First-principles data

According to MS1, BAl5N4P2 [P3m1] (remark: doubtful: it includes the strain energy of another functional's geometry) has an E$_{form}$ of -0.98 eV per atom.

At the LDA level, Nb$_3$WS$_8$ [R-3m] (remark: doubtful: it includes the strain energy of another functional's geometry) shows an E$_{form}$ of -1.03 eV per atom.

At the rVV10 level, TaNbAl [I4mm] shows an E$_{form}$ of -0.14 eV per atom.

At the r2SCAN level, Hf2Nb2In [I4/mmm] shows an E$_{form}$ of -0.15 eV per atom.

According to r2SCAN, ordered TiIn$_{0.5}$Ga$_{0.5}$ [P4/mmm] has an E$_{form}$ of -0.40 eV per atom.

According to SevenNet-l3i5 (machine-learned potential), MoPt2Ni [P4/mmm] has an E$_{form}$ of -0.23 eV per atom.

At the PBEsol level, ordered CuInSe$_{0.5}$S$_{0.5}$Te [C2] shows an E$_{form}$ of -0.31 eV per atom.

According to PET-OMat-S (machine-learned potential), CaZr$_2$Ru$_2$ [I4/mmm] has an E$_{form}$ of -0.23 eV per atom.

According to vdW-DF3-opt2, Mg2SCl2 [P-3m1] has an E$_{form}$ of -1.91 eV per atom.

According to MACE-MPA-0 (machine-learned potential), Sr$_2$Sn$_3$O$_8$ [C2/m] has an E$_{form}$ of -2.28 eV per atom.

At the r2SCAN+SOC level, ordered Ta$_{0.25}$Nb$_{0.75}$C [Pm-3m] shows an E$_{form}$ of -0.70 eV per atom.

At the r2SCAN+rVV10 level, Ca$_2$Au$_3$Ga [Pmm2] (remark: doubtful: it includes the strain energy of another functional's geometry) shows an E$_{form}$ of -0.74 eV per atom.

According to HSE06, AgCuAl$_2$S$_4$ [I-42m] has an E$_{form}$ of -0.90 eV per atom.

At the HSE06 level, LaInGe [P3m1] (remark: doubtful: it includes the strain energy of another functional's geometry) shows an E$_{form}$ of -0.72 eV per atom.

According to r2SCAN, Ni2CuAg5 [P2/m] has an E$_{form}$ of 0.22 eV per atom.

At the HSE06 level, ScRuCo2C [P4/mmm] (remark: doubtful) shows an E$_{form}$ of -0.32 eV per atom.

According to r2SCAN+SOC, MgYZn4 [Immm] has an E$_{form}$ of -0.26 eV per atom.

At the AM05 level, ordered In$_{0.5}$Ga$_{0.25}$Al$_{0.25}$Sb$_{0.75}$As$_{0.25}$ [P1] (remark: doubtful: it includes the strain energy of another functional's geometry) shows an E$_{form}$ of -0.13 eV per atom.

According to AM05, MoPt$_6$Zn [P4/mmm] (remark: doubtful: it includes the strain energy of another functional's geometry) has an E$_{form}$ of -0.35 eV per atom.

At the r2SCAN+D3(BJ) level, ordered Y$_2$S$_2$Te$_{0.5}$Se$_{0.5}$ [C2/m] shows an E$_{form}$ of -2.31 eV per atom.

At the PBEsol level, Fe$_2$CuAl$_3$ [P4/mmm] shows an E$_{form}$ of -0.34 eV per atom.

At the LDA level, RbK2AgO2 [I4/mmm] (remark: doubtful: it includes the strain energy of another functional's geometry) shows an E$_{form}$ of -1.11 eV per atom.

According to MS-B86bl, TiRu$_6$P$_4$ [P-6m2] has an E$_{form}$ of -0.62 eV per atom.

At the RPA@r2SCAN level, Li$_2$CaOSe [P4/mmm] shows an E$_{form}$ of -2.09 eV per atom.

At the r2SCAN level, Sc2HfZn [P4/mmm] shows an E$_{form}$ of -0.19 eV per atom.

At the HSE06 level, Ge$_5$C$_3$ [P-4m2] (remark: doubtful: it includes the strain energy of another functional's geometry) shows an E$_{form}$ of 1.18 eV per atom.

According to WC, BaY [P63/mmc] has an E$_{form}$ of 0.27 eV per atom.

At the BLYP level, MoReSi [P-62m] (remark: doubtful: it includes the strain energy of another functional's geometry) shows an E$_{form}$ of 0.01 eV per atom.

According to rVV10, ordered ZrTe$_{0.25}$Se$_{0.75}$ [I4mm] has an E$_{form}$ of -1.06 eV per atom.

According to MACE-MPA-0 (machine-learned potential), In2Ga3As4P [Cm] has an E$_{form}$ of -0.30 eV per atom.

At the PET-MAD-S 1.6 (machine-learned potential) level, CaAuAs [P6$_3$mc] (remark: doubtful) shows an E$_{form}$ of -0.98 eV per atom.

According to SCAN+rVV10, Ta$_3$In [Pm-3n] has an E$_{form}$ of 0.06 eV per atom.